Simulation summary

Formula  Space group  Case  Functional  Remark  Result
Hg3Zn2SeTe4  R3m, rhombohedral  (11-20) surface, 4.4 Å slab  DFT (PBEsol)  -  E_vac − E_CBM 3.58 eV
eta2-AlCu  C2/m  Zn substituting for Cu (site 2 of 3), 20% Zn  DFT (r2SCAN)  -  density of states within about 0.4 eV of the Fermi energy 0.211 states/eV per atom
Sn3Ge7  Cm, monoclinic  neutral vacancy on the germanium sublattice (site 2 of 7), Sn-rich environment, 30 atoms per supercell  DFT (PBEsol)  -  formation enthalpy 2.06 eV
ScGaN2  R-3m, rhombohedral  -  PET-OMAD-S+D3(BJ) (machine-learned potential)  -  ΔHf -1.24 eV per atom
In2SeS  Pm, monoclinic  2D slab, number of layers: 2  hybrid DFT (HSE06)  -  calculated energy band gap 2.08 eV
Ge2SiN4  I-42d, tetragonal  substitutional aluminum on the germanium site, 1 out of 8  DFT (PBE)  -  a-axis lattice constant 6.793 Å; c lattice constant 6.657 Å; avg. dopant–NN distance (4 neighbors) 1.877 Å; change in average atomic volume 0.156 %
FeB-type hafnium monosilicide  -  (100) surface, 10.3 Å slab  DFT-LDA  -  density of states within about 0.2 eV of the Fermi energy 0.463 states/eV per atom
Heusler TiFe2Sn  Fm-3m, cubic  (110) surface, 6.3 Å slab  DFT (PBEsol)  doubtful  E_vac − EF 4.48 eV